First-principles data

| Compound | Symmetry | Case | Functional | Lowest principal value of the elastic dipole (positive if it expands the crystal) (charge 0) [eV] | Middle principal value of the elastic dipole (positive if it expands the crystal) (charge 0) [eV] | Highest principal value of the elastic dipole (positive if it expands the crystal) (charge 0) [eV] |
|---|---|---|---|---|---|---|
| diamond cubic Si | Fd$\bar{3}$m | Te-Sn pair (Te$_{Si}$–Sn$_{Si}$), ground-state structure at each charge state q | DD-r²SCAN | 8.4 | 15.9 | 15.9 |